Simulation summary

At the r²SCAN level, neutral V_W in orthorhombic TiWN2 (space group Pmm2) (supercell size: 32 atoms) shows a mean outward NN displacement Δr around the defect of 0.106 Å and a largest host-atom relaxation distance of 0.141 Å. According to GGA-PBE, neutral V_Hf (site 1 of 2) in orthorhombic Hf3ZrO8 (space group Pmm2) (supercell size: 24 atoms) (remark: doubtful) has a mean outward NN displacement Δr around the defect of 0.165 Å and a largest host-atom relaxation distance of 0.281 Å. At the r²SCAN level, neutral V_Si (site 3 of 7) in orthorhombic Sn2GeSi7 (space group Imm2) (supercell size: 30 atoms) shows a mean outward NN displacement Δr around the defect of -0.288 Å and a largest host-atom relaxation distance of 0.420 Å. According to GGA-PBEsol, neutral V_Ti in orthorhombic ZrTiH2 (space group Pmmm) (supercell size: 32 atoms) has a mean outward NN displacement Δr around the defect of -0.151 Å and a largest host-atom relaxation distance of 0.170 Å. At the GGA-PBEsol level, neutral V_Zn in tetragonal K3ZnH5 (space group I4/mcm) (supercell size: 36 atoms) shows a mean outward NN displacement Δr around the defect of -0.643 Å and a largest host-atom relaxation distance of 0.899 Å. According to GGA-PBE, neutral V_C in cubic Si4C3Ge (space group P-43m) (supercell size: 64 atoms) has a mean outward NN displacement Δr around the defect of 0.044 Å and a largest host-atom relaxation distance of 0.340 Å. According to GGA-PBEsol, neutral S_Sb in rhombohedral Tl3SbS3 (space group R3m) (supercell size: 28 atoms) has a mean outward NN displacement Δr around the defect of -0.137 Å and a largest host-atom relaxation distance of 0.149 Å. According to PBE+D3(BJ), a neutral Y vacancy in YCI (space group C2/m) (24-atom cell) has a mean outward NN displacement Δr around the defect of 0.115 Å and a largest host-atom relaxation distance of 0.184 Å. According to PBE+D3(BJ), neutral V_In (site 1 of 4) in trigonal In4Se3S (space group P3m1) (supercell size: 32 atoms) has a mean outward NN displacement Δr around the defect of -0.760 Å and a largest host-atom relaxation distance of 1.208 Å. According to GGA-PBEsol, neutral V_Si (site 1 of 4) in monoclinic Pt3PdSi4 (space group Pm) (supercell size: 32 atoms) has a mean outward NN displacement Δr around the defect of -0.010 Å and a largest host-atom relaxation distance of 0.159 Å. At the GGA-PBEsol level, a neutral N vacancy (next to 5 Ti and 1 Zr) in ZrTi4N5 (space group I4/m) (30-atom cell) shows a mean outward NN displacement Δr around the defect of 0.090 Å and a largest host-atom relaxation distance of 0.113 Å. At the r²SCAN level, neutral Ta_Nb in hexagonal Ta3NbC4 (space group P-6m2) (supercell size: 32 atoms) shows a mean outward NN displacement Δr around the defect of -0.015 Å and a largest host-atom relaxation distance of 0.017 Å. At the rev-vdW-DF2 level, neutral Se_Mo in hexagonal WMoSe4 (space group P-6m2) (supercell size: 24 atoms) shows a mean outward NN displacement Δr around the defect of 0.104 Å and a largest host-atom relaxation distance of 0.175 Å. According to PBE+D3(BJ), neutral Te_Bi (site 1 of 3) in trigonal BiSbTe2 (space group P3m1) (supercell size: 36 atoms) has a mean outward NN displacement Δr around the defect of -0.017 Å and a largest host-atom relaxation distance of 0.070 Å. According to GGA-PBE, neutral V_Ir (site 2 of 2) in orthorhombic RuIr3O8 (space group Cmmm) (supercell size: 24 atoms) has a mean outward NN displacement Δr around the defect of 0.140 Å and a largest host-atom relaxation distance of 0.198 Å. According to GGA-PBEsol, neutral V_In (site 3 of 3) in monoclinic In3Al5Sb8 (space group Pm) (supercell size: 32 atoms) has a mean outward NN displacement Δr around the defect of -0.437 Å and a largest host-atom relaxation distance of 0.511 Å. According to GGA-PBEsol, neutral V_Nb in cubic NbO (space group Pm-3m) (supercell size: 24 atoms) has a mean outward NN displacement Δr around the defect of 0.025 Å and a largest host-atom relaxation distance of 0.067 Å. At the GGA-PBE level, a neutral Pt vacancy in Pt (space group Fm-3m) (27-atom cell) shows a mean outward NN displacement Δr around the defect of -0.062 Å and a largest host-atom relaxation distance of 0.062 Å. According to r²SCAN, a neutral Al-on-In antisite (site 3 of 4) in In4AlAsP4 (space group Cm) (30-atom cell) has a mean outward NN displacement Δr around the defect of -0.144 Å and a largest host-atom relaxation distance of 0.170 Å. At the GGA-PBEsol level, neutral Pd_Na in orthorhombic Na4Pd3AuPb4 (space group C222) (supercell size: 24 atoms) shows a mean outward NN displacement Δr around the defect of -0.067 Å and a largest host-atom relaxation distance of 0.725 Å. At the r²SCAN level, a neutral C vacancy (site 2 of 2) in 4H-SiC (space group P63mc) (72-atom cell) shows a mean outward NN displacement Δr around the defect of -0.019 Å and a largest host-atom relaxation distance of 0.033 Å. According to GGA-PBEsol, neutral V_O (5-fold site) in tetragonal BaSrTi2O6 (space group I4mm) (supercell size: 30 atoms) has a mean outward NN displacement Δr around the defect of 0.100 Å and a largest host-atom relaxation distance of 0.212 Å. At the GGA-PBEsol level, a neutral N vacancy (site 3 of 3) in HfZrTiN3 (space group Imm2) (30-atom cell) shows a mean outward NN displacement Δr around the defect of 0.067 Å and a largest host-atom relaxation distance of 0.110 Å. According to PBE+D3(BJ), neutral V_W (site 1 of 2) in orthorhombic MoW3S8 (space group Imm2) (supercell size: 24 atoms) has a mean outward NN displacement Δr around the defect of -0.014 Å and a largest host-atom relaxation distance of 0.045 Å. According to GGA-PBE, neutral V_Fe in L12 Fe3Ge (supercell size: 32 atoms) has a mean outward NN displacement Δr around the defect of -0.033 Å and a largest host-atom relaxation distance of 0.058 Å. According to r²SCAN, neutral V_Ru in orthorhombic RuNbO4 (space group Cmmm) (supercell size: 24 atoms) has a mean outward NN displacement Δr around the defect of 0.196 Å and a largest host-atom relaxation distance of 0.297 Å. According to r²SCAN, a neutral Al vacancy in GaAlSb2 (space group C2/m) (32-atom cell) has a mean outward NN displacement Δr around the defect of -0.005 Å and a largest host-atom relaxation distance of 0.346 Å. According to GGA-PBE, a neutral Ge vacancy (site 6 of 7) in Sn2Ge7Si (space group Cm) (30-atom cell) has a mean outward NN displacement Δr around the defect of -0.271 Å and a largest host-atom relaxation distance of 0.313 Å. At the GGA-PBEsol level, neutral V_Zr in tetragonal HfZrN2 (space group P4/mmm) (32-atom supercell at +1% (001) epitaxial strain) shows a mean outward NN displacement Δr around the defect of 0.048 Å and a largest host-atom relaxation distance of 0.058 Å. According to GGA-PBE, neutral V_In (site 4 of 4) in triclinic In4Ga2P3As3 (space group P1) (supercell size: 24 atoms) has a mean outward NN displacement Δr around the defect of -0.229 Å and a largest host-atom relaxation distance of 0.548 Å. At the GGA-PBE level, a neutral F vacancy in rutile MgF2 (space group P42/mnm) (under +1.5% of biaxial strain in the (001) plane, 24-atom cell) shows a mean outward NN displacement Δr around the defect of 0.019 Å and a largest host-atom relaxation distance of 0.035 Å. At the GGA-PBE level, neutral V_Ge in trigonal SiGe (space group P3m1) (supercell size: 36 atoms) shows a mean outward NN displacement Δr around the defect of -0.238 Å and a largest host-atom relaxation distance of 0.249 Å.